Simulation summary

Calculations on WCl5 adsorbed on a full inhibitor layer of acetylacetone (enol) (bound by Hacac + OH* → C5H7O2* + H2O; 3.6 per nm²) on non-crystalline Al₂O₃ with 7.2 surface OH groups per square nanometer (slab cell with a surface area of 1.11 nm²) with optB88-vdW//r2SCAN+rVV10 (remark: not checked against measurements; one patch of a glass that a learned potential made; the slab has a lower form) yield a molecular adsorption energy (negative if bound) of -0.90 eV. With harmonic transition-state theory on RPBE//rev-vdW-DF2, we obtain for SiH₂OC(CH₃)(CHC(CH₃)(O))(ads) → acac(ads) + SiH₂(ads) on NiSi(111) (Ni/Si-terminated) (acac: acetylacetonate) (remark: a lower path, on which other bonds change too, may exist) a log10 of the forward rate constant in s⁻¹ (200 °C) of 6.3, a log10 of the forward rate constant in s⁻¹ (300 °C) of 7.7, a log10 of the forward rate constant in s⁻¹ (400 °C) of 8.7 and a log10 of the backward rate constant in s⁻¹ (300 °C, per site at unit coverages) of 2.5. With r2SCAN, we obtain for Mg₃Ir [#185] (geometry optimized at the r²SCAN level) a product ρλ of resistivity and mean free path (constant mean free path, along a) of 17.6 ×10⁻¹⁶ Ω m², a product ρλ of resistivity and mean free path (constant mean free path, along c) of 16.1 ×10⁻¹⁶ Ω m² and a product ρλ of resistivity and mean free path (constant mean free path, from the conductivity's mean over directions) of 17.1 ×10⁻¹⁶ Ω m². With ωB97M-V//ωB97X-D3(BJ), we obtain for the gas-phase dissociation c-C5HF7⁺ → C5HF6 (SMILES F[C]1C(F)=CC(F)(F)C1(F)F) + F⁺ (parent molecule: 1,3,3,4,4,5,5-heptafluorocyclopentene) (remark: not checked against measurements) a dissociation energy at 0 K of 10.78 eV. Calculations on the reaction Zr(NMe2)4 → C8H23N4Zr* + H* (by C-H scission; Zr(NMe2)4 = tetrakis(dimethylamido)zirconium) on bare Ru(0001) slab (1.01 nm² periodic slab, gas held at 10 Pa) with transition-state theory on r2SCAN+rVV10 (remark: this method missed its lab check on sticking probabilities; crowded by its periodic images) yield a log10 of the net rate per site in s⁻¹, ignoring competing reactions (150 °C) of 4.2, a log10 of the net rate per site in s⁻¹, ignoring competing reactions (250 °C) of 4.1, a log10 of the net rate per site in s⁻¹, ignoring competing reactions (350 °C) of 4.1 and a log10 of the net rate per site in s⁻¹, ignoring competing reactions (450 °C) of 4.1. With optB88-vdW//r2SCAN+rVV10, we obtain for the reaction C7H5O2* + H* → PhCOOH at a full inhibitor layer of benzoic acid (bound by PhCOOH + NH2* → C7H5O2* + NH3; 4.3 per nm²) on a-Si₃N₄ with 4.3 NH₂/nm² and 4.3 NH/nm² (slab cell with a surface area of 1.16 nm²) (remark: r2SCAN+rVV10 missed its lab check on layers' densities and losses; its edge-sharing tetrahedra may be unusually reactive; one patch of a glass that a learned potential made; the saddle may be that of another motion; the slab has a lower form) an activation barrier of 2.32 eV. With r2SCAN+rVV10//rev-vdW-DF2, we obtain for cyclo[CH(SiCl)CHCHCHCH] adsorbed on Si-terminated C49-TiSi2(021) (axes a < c < b) (remark: the same calculation in rev-vdW-DF2 missed its lab check) a formation energy (against HCl(g), SiH4(g), CH4(g) and H2(g)) of 4.33 eV. Calculations on AlN (wurtzite), Lu content 33.3% of cation sites ((0001) thin film, 0% epitaxial strain, one Al₃₂Lu₁₆N₄₈ SQS supercell, lowest unconstrained path found for ferroelectric switching of 48 f.u.) with PBEsol (remark: not checked against measurements) yield a switching barrier of 49.7 meV per formula unit. Calculations on RuO4 adsorbed on a full inhibitor layer of pyridine (bound by pyridine → C5H4N* + ½ H2; 4.5 per nm²) on pristine (100) surface of TiN (slab cell with a surface area of 1.78 nm²) with rev-vdW-DF2//r2SCAN+rVV10 (remark: not checked against measurements; its electronic state is in doubt; the adsorbed precursor is ionized, so this holds only at about one per cell) yield a molecular adsorption energy (negative if bound) of -1.37 eV. Calculations on the reaction [C4H10N]* + MoCl5 → Cl* + [C4H10N]MoCl4* at a full inhibitor layer of butylamine (bound by BuNH2 → C4H10N* + ½ H2; 5.9 per nm²), less one molecule per cell, on bare Mo(110) slab (1.54 nm² periodic slab, gas held at 10 Pa) with transition-state theory on optB88-vdW//r2SCAN+rVV10 (remark: not checked against measurements; from a constrained structure, not a true saddle; its electronic state is in doubt; the adsorbed precursor is ionized, so this holds only at about one per cell; the top may be a constrained point on the way into the layer; with estimated vibrations) yield a log10 of the net rate per site in s⁻¹, ignoring competing reactions (250 °C) of 4.1, a log10 of the net rate per site in s⁻¹, ignoring competing reactions (400 °C) of 4.1 and a log10 of the net rate per site in s⁻¹, ignoring competing reactions (550 °C) of 4.0. Calculations on amorphous HfO₂ bearing 6.7 OH per nm², with adsorbed WCl₅ (molecularly adsorbed at 0.84 per nm²) with r2SCAN+rVV10 (remark: not checked against measurements; one small patch, and a learned potential made the glass; a bond of the surface opens) yield an adsorption energy (negative if bound) of -3.00 eV. With BEEF-vdW on rev-vdW-DF2 geometries, we obtain for an ordered monolayer of the phosphonic acid C8H19O3P (R-PO(OH)2 → RPO3* + H2, R = octyl) on unmodified copper (111) (remark: this kind of calculation missed its lab check; at one density or more, includes a rearrangement of the surface) a packing density with the lowest energy per molecule (out of 3.64, 4.55 and 5.21) of 4.55 molecules/nm². With r2SCAN, we obtain for an O atom (bonded to 2 Ga and 1 Zn at 1.84 to 2.04 Å) in amorphous In-Ga-Zn oxide (In:Ga:Zn = 1:1:2) (defect-free, quenched sample 3) (remark: such values missed their lab check; a learned potential made the glass) a quadrupole coupling C_Q of ¹⁷O of 5.01 MHz and a field-gradient asymmetry η of 0.49. Calculations on a reaction intermediate along the gas-phase insertion pathway from TiBr₄ and SiH₂ to Ti(SiH₂Br)Br₃ (singlet, both breaking and forming bonds present, off the reaction path) with ωB97M-V//ωB97X-D3(BJ) (remark: not checked against measurements) yield an enthalpy at 298 K relative to the separated reactants of -113.2 kJ/mol. With r2SCAN, we obtain for a Ga atom (bonded to 4 O; to 5 O without the defect; 2.07 Å from the defect) at an O vacancy (charge +2; the missing O was bonded to 3 Ga; nearest metals Ga at 2.1 Å, Ga at 2.4 Å, Ga at 3.0 Å, Ga at 3.2 Å and Ga at 3.5 Å) in amorphous Ga2O3 (remark: not checked against measurements; a learned potential made the glass; the structure isn't a minimum in HSE06; includes a lasting rearrangement of the glass; without the cell's charged background, about 0.2 eV higher per unit of positive charge; with the core hole its sign may differ) an initial-state Ga 1s binding-energy shift (relative to its element's mean in the defect-free film) of 0.27 eV and an initial-state Ga 1s binding-energy shift (relative to the same atom without the defect) of -0.07 eV. With ωB97M-V/SMD//B3LYP-D4, we obtain for the aqueous cleavage of the Si-O bond of Si(OSiH3)F2-OSiH3 (a cluster model of SiO2) by water (helped by NH4⁺) (extra explicit waters: 3, etchant: 1 M, mechanism: associative) (remark: this method missed its lab check) a Gibbs energy barrier at 25 °C (largest rise from the reactants or any minimum reached first) of 55.0 kJ/mol, a log10 of the Eyring rate per bond in s⁻¹ (25 °C, 1 mol/L of etchant) of 3.2 and a log10 of the second-order Eyring rate constant per bond in L mol⁻¹ s⁻¹ (25 °C, dilute limit) of 3.2.